DFT results

A Ni atom occupying a Zr lattice site (NiZr) in monoclinic ZrO2 (charge -1, spin 1/2, about C1 symmetry, nucleus: O with 3 Zr at 2.10 to 2.21 Å and 1 Ni at 2.17 Å, 2.17 Å from the atom with the most spin) was studied in r2SCAN on HSE06 geometries (remark: in a test radical the isotropic part was over 25% off the all-electron value), where its ¹⁷O hyperfine coupling (Axx + Ayy + Azz)/3 equals -50.0 MHz and its axial component of the ¹⁷O hyperfine tensor, (A∥ − A_iso)/2 equals -11.4 MHz.
An O atom (bonded to 1 Ga and 2 Zn; 3.03 Å from the defect) at an O vacancy holding one H (charge -1; as H on metal; the missing O was bonded to 2 Ga and 1 Zn; nearest metals Ga at 1.9 Å, Zn at 2.1 Å, Ga at 2.6 Å, Zn at 3.0 Å and Zn at 3.1 Å) in amorphous Ga-Zn mixed oxide with a molar Ga-to-Zn ratio of 1:1 was studied in HSE06 on r2SCAN geometries (remark: such values missed their lab check; a learned potential made the glass; metals trap two of the electrons), where its ¹⁷O NMR quadrupolar coupling parameter C_Q equals 5.86 MHz.